Computed values

Q: What does r²SCAN give for NiAs-type TiSb in No. 194?
A: The mass density is 6.393 g cm⁻³, the mean nearest-neighbour distance is 2.807 Å, the lattice parameter along the a axis is 4.062 Å, the length of lattice vector c is 6.166 Å and the average Sb-site bond length (6 nearest neighbors) is 2.807 Å.
Experiment gives TiSb (P63/mmc) a = 4.115, c = 6.264 Å (B8_1).

Task: estimate the GGA-PBEsol result for rhombohedral Na2HgMnCl6 in No. 146.
Answer: mass density 3.636 g cm⁻³, mean nearest-neighbour distance 2.556 Å, lattice parameter along the a axis 6.780 Å and average Hg-site bond length (6 nearest neighbors) 2.689 Å

Task: estimate the GGA-PBEsol result for ZrNi2Sn in Fm-3m.
Answer: mass density 9.013 g cm⁻³, mean nearest-neighbour distance 2.695 Å, lattice parameter along the a axis 6.225 Å and average Ni-site bond length (8 nearest neighbors) 2.695 Å
In the lab, it shows a density of 8.82 g/cm³ (MnCu2Al type (Heusler), X-ray density, X-ray powder diffraction) and a = 6.27 Å (MnCu2Al type (Heusler), X-ray powder diffraction).

Task: estimate the GGA-PBEsol result for orthorhombic Co3PdPt2 in No. 38 ((010)-layered antiferromagnetic order).
Answer: mass density 14.47 g cm⁻³ and mean nearest-neighbour distance 2.584 Å

Q: What does r²SCAN+D3(BJ) give for orthorhombic CBrN in No. 44?
A: The mass density is 2.431 g cm⁻³, the mean nearest-neighbour distance is 1.365 Å, the lattice parameter along the a axis is 3.994 Å, the length of lattice vector b is 6.345 Å, the length of lattice vector c is 5.710 Å and the d_avg (Br site to first-shell neighbours) is 1.781 Å.
In experiments on CBrN (Pmmn), the density is 2.005 g/cm³.

Task: estimate the r²SCAN+rVV10 result for orthorhombic AlB4Sb3P2 in No. 42.
Answer: mass density 4.118 g cm⁻³, mean nearest-neighbour distance 2.045 Å, lattice parameter along the a axis 3.383 Å, length of lattice vector b 6.431 Å, length of lattice vector c 36.88 Å and d_avg (Sb site to first-shell neighbours) 2.145 Å

Q: What does GGA-PBEsol give for Ti6Nb3FeIr2 in Cmmm?
A: The mass density is 9.109 g cm⁻³, the mean nearest-neighbour distance is 2.657 Å, the lattice parameter along the a axis is 4.331 Å, the length of lattice vector b is 12.98 Å, the length of lattice vector c is 6.524 Å and the average Ir-site bond length (8 nearest neighbors) is 2.655 Å.

Q: What does r²SCAN give for monoclinic Na2AlFeO4 in No. 10?
A: The mass density is 4.025 g cm⁻³, the mean nearest-neighbour distance is 2.055 Å, the lattice parameter along the a axis is 5.109 Å, the length of lattice vector b is 2.945 Å, the length of lattice vector c is 5.552 Å and the interaxial angle β in the conventional cell is 107.7 deg.